Calculations on 1T-PdSe2 (P-3m1) (pressurized to 2 GPa) with HSE06+D3(BJ) yield an electronic DOS in a window of about ±0.2 eV centered on the Fermi energy of 0.305 states/eV per atom and a mean magnitude of the group velocity on the Fermi surface of 5.647 10⁵ m/s.
Calculations on ScLiGa2 (R-3m) with DFT-PBEsol yield an electronic DOS in a window of about ±0.2 eV centered on the Fermi energy of 0.348 states/eV per atom, a mean magnitude of the group velocity on the Fermi surface of 5.285 10⁵ m/s, a modulus of rigidity (Hill average) of 41.73 GPa, a Young's modulus E in the Hill approximation of 103.1 GPa, an elastic stiffness coefficient c11 of 129.3 GPa and an elastic stiffness coefficient c12 of 15.84 GPa.
With DFT-HSE06, we obtain for Sc2TiRh3 (Cmmm) an electronic DOS in a window of about ±0.2 eV centered on the Fermi energy of 0.499 states/eV per atom.
With optPBE-vdW, we obtain for Mo2PtNi (Pmm2) an electronic DOS in a window of about ±0.2 eV centered on the Fermi energy of 0.848 states/eV per atom and a mean magnitude of the group velocity on the Fermi surface of 3.260 10⁵ m/s.
With DFT-HSE06, we obtain for V2TaC2 (C2/c) an electronic DOS in a window of about ±0.2 eV centered on the Fermi energy of 0.349 states/eV per atom.
With DFT-HSE06, we obtain for HfTaN (Pmn2_1) an electronic DOS in a window of about ±0.2 eV centered on the Fermi energy of 0.155 states/eV per atom.
Calculations on HfTa2N (P4/nmm) with DFT-HSE06 yield an electronic DOS in a window of about ±0.2 eV centered on the Fermi energy of 0.414 states/eV per atom.
With DFT-r2SCAN, we obtain for Ti2ZnN MAX phase an electronic DOS in a window of about ±0.2 eV centered on the Fermi energy of 0.489 states/eV per atom.
With DFT-HSE06, we obtain for SrYPb4 (I-4m2) an electronic DOS in a window of about ±0.2 eV centered on the Fermi energy of 0.556 states/eV per atom.
With r2SCAN+SOC, we obtain for Nb3Ir (Pm-3n) (ε_biax = +1% in the (001) plane, all other strains zero) an electronic DOS in a window of about ±0.2 eV centered on the Fermi energy of 0.565 states/eV per atom, an E(ε) − E(0) of 5.895 meV atom⁻¹ and an average of the two in-plane principal stresses (tension taken as positive) of 5.452 GPa.
Calculations on Sc4AuIn3 (P4/mmm) with DFT (LDA) yield an electronic DOS in a window of about ±0.2 eV centered on the Fermi energy of 0.971 states/eV per atom.
With DFT-HSE06, we obtain for IrB2 (Pmmn) an electronic DOS in a window of about ±0.2 eV centered on the Fermi energy of 0.211 states/eV per atom.
With DFT-HSE06, we obtain for CdBi2SiN4 (I-42m) (pressurized to 10 GPa) an electronic DOS in a window of about ±0.2 eV centered on the Fermi energy of 0.051 states/eV per atom.
With DFT-HSE06, we obtain for Pd2AuCu (P4/mmm) an electronic DOS in a window of about ±0.2 eV centered on the Fermi energy of 0.375 states/eV per atom and a mean magnitude of the group velocity on the Fermi surface of 7.233 10⁵ m/s.
With PBEsol+U, we obtain for BaLaHf2O5 (P4/mmm) an electronic DOS in a window of about ±0.2 eV centered on the Fermi energy of 0.195 states/eV per atom.
With DFT (LDA), we obtain for Au2CrO2 (P-3m1) (+1% (0001) biaxial strain) (remark: doubtful) an electronic DOS in a window of about ±0.2 eV centered on the Fermi energy of 0.477 states/eV per atom.